First-principles data

Formula	Space group	System	Theory	Surface energy [J/m2]
HoRh(1 0 0) slab	Pm-3m	half a plane of Rh termination above Ho	r²SCAN	1.8
Nb2Se	C2/m	(20-1) surface, ending in Se over Nb and Nb	r²SCAN	1.3
double perovskite Ba2NiMoO6(1 1 1) slab	Fm-3m	half a plane of Ni termination above BaO3	r2SCAN+U	1.1
Zn3Sb2	C2/m	(110) surface, ending in Sb over Zn	r2SCAN+rVV10	0.5
Ca3Ag2Al7(01-12) slab	R-3m	AgAl2 termination above Ca	r²SCAN	1.0
BiAlF6(01-12) slab	R-3	F termination above 2 F	r²SCAN	0.4
TmNi2B2C	I4/mmm	(112) surface, ending in B over TmNi2C	r²SCAN	1.8
Y2In(10-10) slab	P63/mmc	YIn termination above 2 Y	r²SCAN	1.2